Al self-diffusion in bulk Al | r²SCAN (remark: this method missed its lab check) | Al monovacancy formation energy: 0.74 eV | energy of formation of an Al self-interstitial: 3.59 eV